Computed values

Task: estimate the DFT (r2SCAN) result for Sc₃ZrN (space group No. 129).
Answer: mean atomic volume 18.9 Å^3/atom

Q: What does a study of an altermagnet's splitting in HSE06 (with r2SCAN+U's k-mesh correction) give for CoF₃ (space group No. 88) (remark: from a coarse k-mesh)?
A: The average altermagnetic spin splitting (HSE06) is 0.054 eV.

Task: estimate the Boltzmann equation in PET-MAD, on a structure that the potential relaxed and DFT didn't result for RbLi₅Ca₃B₂₁F₆ (space group No. 123) (temperature: 300).
Answer: average fractional linewidth Γ/ω at T = 300 K from the phonon BTE with an ML potential 5.40 %, fractional contribution of the wave-like channel to κph at T = 300 K from the BTE using a machine-learning potential (MLP) 16.00 %, MLIP-BTE ratio of four-phonon to total scattering for heat-conducting modes at T = 300 K 9.0 % and Λ at κ_cum/κL = 0.5 (MLP-based phonon BTE, 300 K) 11.7 nm

Q: What does DFT (r2SCAN) give for AgMg₂InS₄ (space group No. 8)?
A: The bulk modulus B is 55 GPa.

Q: What does PBEsol+DMFT at 600 K, paramagnetic give for SrTcO3 (space group Pm-3m)?
A: The instantaneous local moment (DFT+DMFT) is 2.73 μ_B, the DMFT local moment m_loc on long timescales is 2.46 μ_B and the gap in the paramagnetic DMFT spectral function is 0.8 eV.

Q: What does r2SCAN+rVV10 give for GdZrO₄ (space group No. 12)?
A: The ΔEf is -3.44 eV atom⁻¹.

Task: estimate the r2SCAN+rVV10 result for AlMoO₃(PO₄) (space group No. 14).
Answer: ΔEf -2.54 eV atom⁻¹

Q: What does DFT (r2SCAN) give for AlN (space group P3m1)?
A: The total magnetic moment per atom is 0.00 μB per atom.

Q: What does r2SCAN+rVV10 give for Ni₂TeS₂ (space group No. 2)?
A: The ΔEf is -0.36 eV atom⁻¹.

Q: What does DFT (r2SCAN) give for the (031) surface of GaTi4SbO12 (space group P21212)?
A: The valence band maximum below the vacuum level is 7.23 eV.

Q: What does DFT (r2SCAN) give for Sr₃Y₂Si₃ (space group No. 15)?
A: The ΔEf is -0.56 eV atom⁻¹.

Q: What does DFT (r2SCAN) give for LaFeGa4Ge2 (space group P4/mmm)?
A: The bulk modulus B is 80 GPa.

Q: What does DFT (r2SCAN) give for Li₂MgTc₂O₆ (space group No. 4)?
A: The bulk modulus B is 96 GPa.

Task: estimate the DFT (r2SCAN) result for Heusler Fe2TiSn (space group Fm-3m).
Answer: maximum on-site magnetic moment 2.19 μ_B, magnetization 0.00 T and magnitude of the spin polarization at the Fermi level 0.00 %

Q: What does r2SCAN+U give for Sr₂CuTaO₆ (space group No. 148)?
A: The maximum on-site magnetic moment is 1.03 μ_B, the magnetization is 0.00 T and the energy by which FM order is favored over the best competing order is -84 meV per magnetic atom.

Task: estimate the DFT (r2SCAN) result for Y₂MnCo₈Cu (space group No. 187).
Answer: bulk modulus B 139 GPa

Q: What does r2SCAN+rVV10 give for RuPoBr₆ (space group No. 163)?
A: The theoretical density is 5.32 g/cm^3, the formation energy with respect to competing phases is 41 meV/atom and the cohesive energy is 2.67 eV atom⁻¹.

Task: estimate the hybrid DFT (HSE06) result for Al₆WO₁₂ (space group No. 155).
Answer: ΔEf -2.89 eV atom⁻¹

Q: What does DFT (r2SCAN) give for the (101̄3) facet of MnGe (space group No. 191)?
A: The E_surf is 1.32 J/m^2.

Task: estimate the DFT (r2SCAN) result for ZrWB₄ (space group No. 191).
Answer: bulk modulus B 289 GPa

Task: estimate the r2SCAN+U result for Co₈(AsPO₇)(P₂O₇)₃ (space group No. 1).
Answer: calculated electronic band gap 3.63 eV

Task: estimate the DFT (r2SCAN) result for PdVSe₂ (space group No. 12).
Answer: maximum on-site magnetic moment 1.91 μ_B, magnetization 0.00 T, magnitude of the spin polarization at the Fermi level 0.00 % and energy by which FM order is favored over the best competing order -20 meV per magnetic atom

Task: estimate the hybrid DFT (HSE06) result for (NH4)2Rb3Al4TaF22 (space group P1).
Answer: calculated smallest direct gap 6.52 eV and theoretical density 3.31 g/cm^3

Task: estimate the DFT (r2SCAN) result for LaVMn₂ (space group No. 143).
Answer: theoretical density 6.03 g/cm^3, formation energy with respect to competing phases 50 meV/atom, cohesive energy 3.84 eV atom⁻¹ and DOS(EF) 0.57 per eV per atom